Calculated properties

compound	case	theory	remark	mean S-Al ICOHP for added S bonded to 4 Al [eV]	mean sulfur–aluminum bond order (ICOBI) for added sulfur bound to 4 Al
aluminum (110) surface, bare before adsorption, with 4.4 × 10¹⁴ S atoms/cm² adsorbed	0.90 nm² cell	r2SCAN+rVV10	a rebuilt layer, which a real surface needn't reach; from a provisional projection	-3.36	0.49